First-principles data

VHf3C3N in Cm, monoclinic, using the Ti3VC3N cell parameters by SOGGA => calculated band gap 0.00 eV
CuPt3Ge6 in R-3m, rhombohedral, uniaxial [0001] strain of +2% by r2SCAN meta-GGA => volume 17.7 Å³ per atom